Relaxed structures from a DFT study of O on N's site at the threading edge (a-type) dislocation in AlN (P63mc)

They can include metastable forms and reference structures, such as a clean host or a free molecule. Learned potentials proposed many of the starting structures, and made any amorphous part.

The defect in the dipole's cell (Al340N339O, charge +1), relaxed in r2SCAN:
680
Lattice="26.4386 0 -0.0002 1.6211 26.9622 -0.0001 0 0 9.9566" pbc="T T T"
Al 7.465 16.972 0.004
Al 23.448 19.022 0.001
Al 5.876 19.639 0.003
Al 8.983 19.684 0.002
Al 20.376 21.892 0.014
Al 23.94 21.864 0.007
N 8.98 9.062 1.82
N 22.19 16.232 1.838
N 18.92 0.206 1.897
N 22.189 0.179 1.896
N 15.623 0.342 1.898
N 25.482 0.262 1.896
N 2.369 0.421 1.896
N 12.298 0.537 1.899
N 5.696 0.587 1.898
N 8.996 0.648 1.9
N 20.569 2.832 1.892
N 23.809 2.845 1.892
N 0.642 2.94 1.894
N 17.323 2.904 1.894
N 3.959 3.103 1.896
N 14.033 3.059 1.897
N 7.323 3.302 1.9
N 10.68 3.279 1.9
N 19.006 5.522 1.89
N 22.19 5.488 1.888
N 25.381 5.532 1.89
N 15.802 5.636 1.895
N 2.168 5.656 1.895
N 12.527 5.843 1.904
N 5.464 5.872 1.904
N 8.98 6.249 1.93
N 20.658 8.191 1.88
N 23.725 8.192 1.88
N 17.613 8.285 1.881
N 26.778 8.29 1.881
N 3.334 8.479 1.879
N 14.624 8.465 1.879
N 11.75 8.738 1.857
N 6.205 8.766 1.855
N 22.191 10.886 1.871
N 19.209 10.955 1.872
N 25.176 10.953 1.873
N 1.681 11.144 1.877
N 16.269 11.142 1.876
N 4.585 11.39 1.873
N 13.366 11.377 1.872
N 7.483 11.63 1.86
N 10.476 11.623 1.859
N 20.716 13.609 1.862
N 23.665 13.603 1.861
N 17.806 13.818 1.873
N 26.578 13.808 1.873
N 3.05 14.045 1.879
N 14.897 14.045 1.876
N 11.971 14.246 1.874
N 5.982 14.251 1.878
N 8.977 14.319 1.876
N 19.332 16.474 1.865
N 25.05 16.454 1.864
N 1.509 16.706 1.878
N 16.433 16.719 1.877
N 4.458 16.893 1.883
N 13.488 16.899 1.88
N 7.463 16.994 1.907
N 10.487 16.992 1.883
N 20.906 19.132 1.853
N 23.481 19.116 1.852
N 18.074 19.375 1.875
N 26.3 19.352 1.874
N 2.838 19.522 1.886
N 15.101 19.542 1.882
N 5.892 19.633 1.911
N 12.053 19.645 1.889
N 8.971 19.675 1.912
N 23.935 21.834 1.905
N 20.399 21.855 1.905
N 27.321 22.046 1.899
N 17.031 22.087 1.898
N 4.156 22.208 1.897
N 13.779 22.244 1.895
N 7.374 22.304 1.896
N 10.571 22.316 1.896
N 22.17 24.471 1.902
N 25.497 24.54 1.901
N 18.844 24.587 1.902
N 2.4 24.715 1.897
N 15.514 24.788 1.898
N 5.706 24.873 1.897
N 12.231 24.926 1.897
N 8.976 24.955 1.897
Al 7.442 18.771 2.406
Al 22.188 20.66 2.372
Al 25.715 21.084 2.45
Al 18.934 2.015 2.472
Al 22.189 1.986 2.472
Al 15.653 2.149 2.473
Al 25.459 2.065 2.473
Al 2.328 2.219 2.474
Al 12.328 2.349 2.474
Al 5.668 2.396 2.474
Al 8.999 2.468 2.474
Al 20.59 4.631 2.474
Al 23.793 4.643 2.474
Al 0.579 4.735 2.475
Al 17.381 4.703 2.475
Al 3.853 4.894 2.478
Al 14.131 4.856 2.478
Al 7.223 5.1 2.495
Al 10.791 5.072 2.501
Al 19.105 7.318 2.477
Al 22.191 7.283 2.476
Al 25.282 7.327 2.477
Al 1.908 7.447 2.481
Al 16.05 7.43 2.48
Al 4.901 7.636 2.483
Al 13.061 7.614 2.482
Al 7.718 7.939 2.49
Al 10.228 7.918 2.488
Al 20.681 9.979 2.475
Al 23.701 9.98 2.475
Al 17.685 10.079 2.477
Al 26.702 10.082 2.477
Al 3.213 10.275 2.478
Al 14.74 10.264 2.476
Al 6.113 10.536 2.475
Al 11.84 10.516 2.473
Al 8.978 10.759 2.473
Al 19.209 12.736 2.473
Al 22.189 12.661 2.472
Al 25.171 12.732 2.474
Al 1.66 12.936 2.476
Al 16.286 12.939 2.474
Al 4.572 13.171 2.478
Al 13.378 13.164 2.475
Al 7.495 13.375 2.482
Al 10.463 13.37 2.479
Al 20.702 15.37 2.469
Al 23.672 15.362 2.47
Al 17.814 15.609 2.472
Al 26.566 15.595 2.473
Al 3.031 15.833 2.478
Al 14.911 15.838 2.476
Al 5.973 16.014 2.481
Al 11.972 16.017 2.48
Al 8.987 16.079 2.482
Al 22.187 17.96 2.45
Al 24.956 18.234 2.465
Al 19.42 18.26 2.465
Al 1.396 18.498 2.476
Al 16.538 18.514 2.475
Al 4.38 18.672 2.478
Al 13.556 18.684 2.477
Al 10.519 18.768 2.479
Al 18.628 21.114 2.451
Al 2.567 21.298 2.469
Al 15.356 21.319 2.469
Al 5.788 21.432 2.473
Al 12.159 21.433 2.475
Al 8.977 21.477 2.475
Al 23.843 23.636 2.463
Al 20.488 23.657 2.463
Al 27.208 23.834 2.47
Al 17.134 23.879 2.47
Al 4.085 24.002 2.472
Al 13.844 24.039 2.473
Al 7.357 24.104 2.473
Al 10.598 24.116 2.474
Al 22.17 26.293 2.47
Al 18.871 26.399 2.47
Al 25.468 26.35 2.471
Al 2.357 26.512 2.472
Al 15.548 26.593 2.472
Al 5.682 26.675 2.472
Al 12.25 26.733 2.473
Al 8.978 26.763 2.473
N 7.687 7.85 4.342
N 10.261 7.833 4.342
N 8.977 10.735 4.331
N 20.69 15.341 4.344
N 23.685 15.334 4.344
N 22.188 17.901 4.308
N 19.416 18.225 4.345
N 24.966 18.198 4.343
N 18.932 2.033 4.384
N 22.191 2.005 4.383
N 25.463 2.087 4.383
N 2.332 2.246 4.384
N 15.649 2.172 4.386
N 5.673 2.421 4.389
N 12.32 2.373 4.39
N 8.997 2.49 4.39
N 20.591 4.643 4.378
N 17.384 4.716 4.38
N 23.793 4.656 4.377
N 0.577 4.752 4.379
N 3.849 4.915 4.385
N 14.132 4.874 4.385
N 7.235 5.13 4.392
N 10.766 5.108 4.393
N 19.109 7.316 4.369
N 22.192 7.284 4.369
N 25.278 7.327 4.369
N 1.895 7.44 4.368
N 16.064 7.42 4.368
N 4.869 7.613 4.362
N 13.091 7.588 4.363
N 20.678 9.97 4.363
N 23.704 9.972 4.363
N 17.678 10.064 4.364
N 26.71 10.069 4.365
N 14.733 10.244 4.365
N 3.221 10.258 4.366
N 6.117 10.513 4.356
N 11.834 10.491 4.356
N 22.189 12.646 4.355
N 19.194 12.717 4.358
N 25.186 12.714 4.358
N 1.679 12.918 4.365
N 16.269 12.918 4.364
N 13.36 13.146 4.364
N 4.589 13.159 4.366
N 7.501 13.368 4.359
N 10.45 13.36 4.356
N 17.799 15.586 4.36
N 26.584 15.573 4.36
N 3.05 15.82 4.369
N 14.896 15.82 4.367
N 5.992 16.025 4.37
N 11.956 16.008 4.368
N 8.974 16.093 4.37
N 1.403 18.482 4.37
N 16.539 18.498 4.369
N 4.411 18.666 4.378
N 13.546 18.675 4.374
O 7.442 18.77 4.373
N 10.488 18.765 4.378
N 22.19 20.715 4.419
N 18.636 21.12 4.394
N 25.708 21.09 4.394
N 2.569 21.302 4.389
N 15.36 21.325 4.387
N 5.801 21.418 4.386
N 12.152 21.435 4.385
N 8.962 21.46 4.385
N 20.486 23.683 4.39
N 23.845 23.659 4.39
N 17.13 23.901 4.388
N 27.212 23.856 4.387
N 4.093 24.017 4.386
N 7.358 24.114 4.385
N 10.592 24.124 4.385
N 13.839 24.055 4.386
N 22.17 26.312 4.388
N 18.866 26.422 4.388
N 25.472 26.373 4.387
N 2.363 26.538 4.385
N 15.54 26.617 4.388
N 5.687 26.698 4.386
N 8.978 26.781 4.387
N 12.244 26.752 4.387
Al 12.54 5.849 4.939
Al 5.448 5.88 4.937
Al 8.979 6.302 4.86
Al 8.979 9.002 4.941
Al 18.917 0.231 4.961
Al 22.189 0.205 4.961
Al 25.483 0.294 4.961
Al 15.619 0.371 4.961
Al 2.369 0.456 4.962
Al 5.698 0.617 4.961
Al 12.297 0.564 4.96
Al 8.997 0.673 4.96
Al 17.324 2.925 4.96
Al 20.569 2.852 4.96
Al 23.809 2.867 4.96
Al 0.64 2.967 4.959
Al 3.957 3.132 4.958
Al 14.033 3.084 4.957
Al 7.324 3.329 4.952
Al 10.679 3.308 4.952
Al 19.011 5.532 4.959
Al 22.189 5.499 4.959
Al 25.376 5.545 4.958
Al 15.813 5.644 4.955
Al 2.156 5.668 4.954
Al 20.659 8.187 4.962
Al 23.724 8.189 4.962
Al 17.616 8.276 4.963
Al 26.774 8.283 4.963
Al 14.632 8.446 4.963
Al 3.326 8.462 4.964
Al 6.208 8.727 4.955
Al 11.748 8.701 4.955
Al 19.202 10.939 4.964
Al 22.19 10.873 4.963
Al 25.181 10.937 4.964
Al 1.688 11.122 4.965
Al 16.261 11.12 4.963
Al 13.357 11.349 4.963
Al 4.594 11.362 4.965
Al 7.493 11.597 4.964
Al 10.466 11.59 4.963
Al 20.708 13.587 4.963
Al 23.67 13.581 4.964
Al 17.794 13.793 4.962
Al 26.588 13.783 4.964
Al 3.059 14.018 4.968
Al 14.886 14.019 4.965
Al 5.989 14.22 4.973
Al 11.964 14.221 4.969
Al 8.981 14.293 4.971
Al 22.188 16.2 4.958
Al 19.328 16.443 4.96
Al 25.051 16.423 4.961
Al 1.507 16.682 4.969
Al 16.431 16.695 4.966
Al 4.45 16.87 4.983
Al 7.465 16.919 4.996
Al 13.488 16.879 4.971
Al 10.498 16.975 4.982
Al 20.939 19.042 4.977
Al 23.449 19.021 4.979
Al 18.106 19.348 4.972
Al 26.264 19.326 4.973
Al 2.814 19.516 4.976
Al 15.118 19.531 4.972
Al 12.067 19.644 4.974
Al 5.834 19.664 4.995
Al 9.023 19.708 4.994
Al 20.375 21.892 4.992
Al 23.94 21.864 4.985
Al 17.037 22.106 4.969
Al 27.309 22.07 4.97
Al 4.142 22.234 4.971
Al 7.373 22.334 4.979
Al 10.582 22.337 4.971
Al 13.788 22.26 4.968
Al 22.168 24.497 4.964
Al 18.839 24.615 4.964
Al 25.497 24.57 4.964
Al 2.397 24.748 4.965
Al 15.514 24.814 4.964
Al 5.706 24.906 4.966
Al 12.234 24.949 4.964
Al 8.978 24.983 4.966
N 11.75 8.739 6.835
N 6.204 8.767 6.833
N 8.98 9.063 6.799
N 22.191 10.886 6.849
N 7.482 11.632 6.838
N 10.475 11.625 6.838
N 20.716 13.609 6.84
N 23.665 13.603 6.84
N 22.19 16.232 6.816
N 19.332 16.474 6.843
N 25.051 16.454 6.842
N 20.907 19.132 6.831
N 23.482 19.116 6.83
N 18.92 0.206 6.875
N 22.189 0.179 6.875
N 15.622 0.342 6.876
N 25.483 0.262 6.875
N 2.369 0.42 6.874
N 12.298 0.537 6.877
N 5.696 0.587 6.877
N 8.996 0.648 6.878
N 20.569 2.832 6.871
N 23.81 2.845 6.871
N 0.642 2.94 6.872
N 17.323 2.904 6.872
N 3.959 3.103 6.875
N 14.033 3.059 6.875
N 7.323 3.302 6.878
N 10.68 3.279 6.878
N 19.006 5.522 6.868
N 22.19 5.488 6.866
N 25.381 5.532 6.868
N 15.802 5.636 6.874
N 2.168 5.656 6.874
N 12.527 5.843 6.882
N 5.464 5.872 6.882
N 8.98 6.249 6.908
N 20.658 8.191 6.858
N 23.725 8.192 6.858
N 17.613 8.285 6.859
N 26.778 8.29 6.859
N 3.334 8.48 6.857
N 14.624 8.465 6.857
N 19.209 10.955 6.851
N 25.176 10.953 6.851
N 1.681 11.144 6.855
N 16.269 11.143 6.855
N 4.585 11.391 6.851
N 13.366 11.377 6.851
N 17.806 13.818 6.851
N 26.579 13.808 6.851
N 3.051 14.046 6.857
N 14.896 14.045 6.855
N 11.97 14.247 6.853
N 5.982 14.255 6.855
N 8.976 14.324 6.853
N 1.51 16.706 6.857
N 16.432 16.719 6.855
N 4.459 16.894 6.865
N 13.487 16.899 6.858
N 7.463 17.006 6.854
N 10.486 16.993 6.865
N 18.074 19.375 6.853
N 26.302 19.351 6.852
N 2.842 19.521 6.861
N 15.099 19.542 6.86
N 5.904 19.627 6.858
N 12.049 19.644 6.864
N 8.96 19.669 6.858
N 23.936 21.834 6.883
N 20.399 21.855 6.883
N 27.323 22.046 6.876
N 17.031 22.087 6.877
N 4.159 22.205 6.873
N 13.778 22.244 6.873
N 7.374 22.303 6.877
N 10.568 22.313 6.872
N 22.17 24.471 6.88
N 25.497 24.539 6.879
N 18.844 24.586 6.88
N 2.401 24.714 6.875
N 15.514 24.788 6.876
N 5.706 24.872 6.875
N 12.23 24.925 6.875
N 8.975 24.954 6.875
Al 22.189 12.661 7.45
Al 20.702 15.37 7.448
Al 23.672 15.362 7.448
Al 22.188 17.961 7.429
Al 24.957 18.234 7.443
Al 19.42 18.26 7.443
Al 22.188 20.66 7.35
Al 18.628 21.114 7.429
Al 25.715 21.083 7.428
Al 2.568 21.297 7.449
Al 15.356 21.319 7.447
Al 23.843 23.636 7.442
Al 20.488 23.657 7.442
Al 27.208 23.834 7.448
Al 17.134 23.879 7.448
Al 22.17 26.293 7.448
Al 25.468 26.35 7.449
Al 18.871 26.399 7.449
Al 18.934 2.015 7.451
Al 22.189 1.986 7.45
Al 15.653 2.149 7.451
Al 25.46 2.064 7.451
Al 2.328 2.219 7.452
Al 12.328 2.349 7.452
Al 5.668 2.396 7.452
Al 8.999 2.468 7.452
Al 20.59 4.631 7.452
Al 23.793 4.643 7.452
Al 0.579 4.736 7.454
Al 17.381 4.703 7.453
Al 3.854 4.894 7.456
Al 14.131 4.856 7.456
Al 7.223 5.1 7.473
Al 10.791 5.072 7.479
Al 19.105 7.318 7.455
Al 22.191 7.283 7.454
Al 25.282 7.327 7.456
Al 1.908 7.447 7.459
Al 16.05 7.43 7.458
Al 4.901 7.637 7.461
Al 13.061 7.614 7.461
Al 7.718 7.94 7.468
Al 10.228 7.918 7.466
Al 20.681 9.979 7.453
Al 23.701 9.98 7.453
Al 17.685 10.079 7.455
Al 26.702 10.082 7.456
Al 3.214 10.275 7.456
Al 14.74 10.264 7.454
Al 6.113 10.537 7.453
Al 11.84 10.517 7.452
Al 8.978 10.76 7.451
Al 19.209 12.736 7.452
Al 25.172 12.732 7.452
Al 1.661 12.936 7.455
Al 16.286 12.939 7.452
Al 4.573 13.173 7.458
Al 13.377 13.165 7.454
Al 7.495 13.376 7.461
Al 10.461 13.372 7.459
Al 17.813 15.61 7.451
Al 26.567 15.595 7.452
Al 3.032 15.833 7.46
Al 14.911 15.838 7.455
Al 5.978 16.02 7.469
Al 11.972 16.017 7.462
Al 8.982 16.085 7.469
Al 1.398 18.498 7.456
Al 16.537 18.514 7.453
Al 4.387 18.674 7.465
Al 13.554 18.684 7.457
Al 7.442 18.772 7.491
Al 10.513 18.77 7.466
Al 5.79 21.426 7.46
Al 12.158 21.432 7.454
Al 8.976 21.471 7.462
Al 4.087 24 7.452
Al 13.844 24.038 7.451
Al 7.357 24.104 7.456
Al 10.597 24.114 7.454
Al 2.357 26.511 7.451
Al 15.548 26.592 7.45
Al 5.682 26.674 7.451
Al 12.249 26.733 7.451
Al 8.978 26.762 7.452
N 19.109 7.316 9.347
N 22.192 7.284 9.347
N 25.278 7.327 9.347
N 1.894 7.44 9.346
N 16.064 7.42 9.347
N 4.869 7.612 9.34
N 13.091 7.588 9.341
N 7.687 7.849 9.32
N 10.261 7.832 9.32
N 20.678 9.97 9.341
N 23.704 9.972 9.341
N 17.677 10.064 9.342
N 26.71 10.07 9.343
N 14.733 10.244 9.344
N 3.22 10.258 9.344
N 6.117 10.511 9.334
N 11.834 10.491 9.334
N 8.977 10.734 9.309
N 22.189 12.646 9.334
N 19.194 12.717 9.336
N 25.187 12.714 9.336
N 1.679 12.918 9.344
N 16.269 12.918 9.342
N 13.36 13.146 9.343
N 4.59 13.157 9.345
N 7.502 13.363 9.337
N 10.45 13.357 9.335
N 20.69 15.341 9.323
N 23.685 15.334 9.322
N 17.799 15.586 9.338
N 26.584 15.574 9.338
N 3.049 15.82 9.349
N 14.896 15.821 9.346
N 11.956 16.009 9.348
N 22.187 17.901 9.286
N 19.416 18.225 9.323
N 24.964 18.198 9.322
N 1.398 18.484 9.349
N 16.54 18.498 9.348
N 18.932 2.033 9.362
N 22.191 2.005 9.361
N 25.463 2.087 9.361
N 2.332 2.245 9.363
N 15.649 2.172 9.364
N 5.673 2.421 9.368
N 12.32 2.374 9.368
N 8.997 2.489 9.369
N 20.591 4.643 9.356
N 17.384 4.716 9.358
N 23.793 4.657 9.356
N 0.577 4.752 9.358
N 3.849 4.915 9.363
N 14.132 4.874 9.364
N 7.235 5.129 9.371
N 10.766 5.108 9.371
N 5.994 16.014 9.354
N 8.972 16.081 9.352
N 4.395 18.674 9.36
N 13.55 18.677 9.353
N 7.442 18.77 9.381
N 10.503 18.773 9.36
N 22.189 20.716 9.398
N 18.637 21.12 9.372
N 25.707 21.091 9.373
N 2.564 21.305 9.368
N 15.361 21.326 9.365
N 5.788 21.423 9.368
N 12.157 21.438 9.363
N 8.976 21.467 9.367
N 20.486 23.683 9.368
N 23.844 23.66 9.368
N 17.13 23.901 9.366
N 27.211 23.857 9.365
N 4.089 24.018 9.365
N 7.358 24.114 9.365
N 10.595 24.126 9.364
N 13.84 24.056 9.364
N 22.169 26.312 9.367
N 18.866 26.423 9.366
N 25.472 26.373 9.365
N 2.362 26.539 9.363
N 15.541 26.617 9.366
N 5.687 26.697 9.365
N 8.978 26.781 9.365
N 12.245 26.753 9.365
Al 8.979 6.301 9.838
Al 18.917 0.232 9.939
Al 22.189 0.205 9.939
Al 25.483 0.294 9.939
Al 15.619 0.371 9.939
Al 2.369 0.455 9.94
Al 5.698 0.616 9.939
Al 12.297 0.564 9.938
Al 8.997 0.672 9.938
Al 17.324 2.925 9.938
Al 20.569 2.852 9.938
Al 23.809 2.868 9.938
Al 0.64 2.967 9.937
Al 3.957 3.132 9.936
Al 14.034 3.084 9.936
Al 7.324 3.329 9.93
Al 10.679 3.307 9.93
Al 19.011 5.532 9.937
Al 22.189 5.499 9.937
Al 25.376 5.545 9.936
Al 15.813 5.644 9.933
Al 2.156 5.668 9.932
Al 12.54 5.849 9.917
Al 5.448 5.88 9.915
Al 20.659 8.187 9.94
Al 23.724 8.189 9.94
Al 17.616 8.276 9.941
Al 26.774 8.283 9.941
Al 14.632 8.446 9.942
Al 3.326 8.462 9.942
Al 6.208 8.726 9.934
Al 11.748 8.701 9.933
Al 8.979 9.001 9.919
Al 19.202 10.939 9.942
Al 22.19 10.873 9.942
Al 25.181 10.937 9.943
Al 1.688 11.122 9.943
Al 16.261 11.12 9.942
Al 13.357 11.35 9.941
Al 4.595 11.362 9.943
Al 7.493 11.595 9.942
Al 10.466 11.589 9.941
Al 20.708 13.587 9.941
Al 23.671 13.581 9.942
Al 17.794 13.793 9.94
Al 26.588 13.784 9.942
Al 3.06 14.019 9.946
Al 14.885 14.02 9.943
Al 5.991 14.222 9.949
Al 11.962 14.221 9.946
Al 8.979 14.295 9.948
Al 22.188 16.2 9.937
Al 19.328 16.443 9.938
Al 25.051 16.423 9.94
Al 1.508 16.684 9.947
Al 16.431 16.696 9.944
Al 13.487 16.881 9.949
Al 17.038 22.107 9.947
Al 27.309 22.07 9.948
Al 4.143 22.231 9.948
Al 7.373 22.326 9.948
Al 10.582 22.335 9.948
Al 13.789 22.261 9.946
Al 22.168 24.497 9.942
Al 18.839 24.615 9.943
Al 25.497 24.57 9.942
Al 2.397 24.748 9.943
Al 15.515 24.814 9.942
Al 5.705 24.903 9.944
Al 12.235 24.95 9.942
Al 8.979 24.981 9.943
Al 4.457 16.876 9.952
Al 10.491 16.979 9.952
Al 20.938 19.042 9.955
Al 18.107 19.348 9.951
Al 26.262 19.327 9.951
Al 2.813 19.517 9.953
Al 15.12 19.532 9.95
Al 12.068 19.645 9.952
